Calculated properties

Q: What does r2SCAN+rVV10 give for the tantalum hemicarbide (0001) (anti-CdI2 type)–copper (111) interface?
A: The work of separation (WoS) is 4.48 J m⁻², the effective work of adhesion min(W$_{sep}$, 2γ_metal) is 3.71 J m⁻², the Young contact angle θ$_{Y}$ is 0 deg and the interfacial distance is 2.15 Å.

Task: estimate the r2SCAN+rVV10 result for a tin selenide (010) [Cmcm]/cubic zinc ferrite (100) junction.
Answer: work of interfacial separation 1.01 J m⁻², shortest film–substrate distance 2.13 Å and interfacial dipole energy -2.55 eV

Task: estimate the r2SCAN+rVV10 result for P63mc ZnO(11-20) on R-3 CaPtF6(01-12).
Answer: work of interfacial separation 0.923 J m⁻², shortest film–substrate distance 2.10 Å and interfacial dipole energy -0.527 eV

Task: estimate the r2SCAN+rVV10 result for a cubic RuGe (100)/cubic lead telluride (100) junction.
Answer: work of interfacial separation 1.56 J m⁻², shortest film–substrate distance 2.67 Å and interfacial dipole energy 0.104 eV

Task: estimate the r2SCAN+rVV10 result for Fm-3m Al(111) on P-31c Ti3O(10-11), fit 3.
Answer: work of interfacial separation 3.44 J m⁻², shortest film–substrate distance 2.61 Å and interfacial contact potential 0.528 eV

Task: estimate the r2SCAN+rVV10 result for a tetragonal germanium dioxide (100)/cubic barium stannate (100) junction.
Answer: work of interfacial separation 1.15 J m⁻², shortest film–substrate distance 1.91 Å and interfacial dipole energy 2.46 eV

Task: estimate the r2SCAN+rVV10 result for a rhombohedral KTbS$_{2}$ (10-14)/cubic barium stannate (100) junction.
Answer: work of interfacial separation 2.12 J m⁻², shortest film–substrate distance 2.43 Å and interfacial dipole energy 0.322 eV

Q: What does r2SCAN+rVV10 give for a hexagonal cadmium selenide (10-10)/cubic lanthanum phosphide (100) junction?
A: The work of interfacial separation is 0.726 J m⁻², the shortest film–substrate distance is 2.59 Å and the interfacial dipole energy is 1.28 eV.

Q: What does r2SCAN+rVV10 give for a cubic indium antimonide (110)/cubic indium phosphide (110) junction?
A: The work of interfacial separation is 0.675 J m⁻², the shortest film–substrate distance is 2.55 Å and the interfacial dipole energy is -0.375 eV.

Q: What does r2SCAN+rVV10 give for an orthorhombic indium monosulfide (101)/6H silicon carbide (0001)A junction, coincidence cell 2?
A: The work of interfacial separation is 2.79 J m⁻², the shortest film–substrate distance is 2.14 Å and the interfacial dipole energy is 0.268 eV.

Q: What does r2SCAN+rVV10 give for P4/nmm LaCuOS(001) on Pm-3m SrTiO3(100), fit 2?
A: The work of interfacial separation is 1.68 J m⁻², the shortest film–substrate distance is 1.92 Å and the interfacial dipole energy is -0.414 eV.

Task: estimate the r2SCAN+rVV10 result for a cubic lead sulfide (100)/orthorhombic yttrium borate (100) junction.
Answer: work of interfacial separation 0.832 J m⁻², shortest film–substrate distance 2.49 Å and interfacial dipole energy 0.512 eV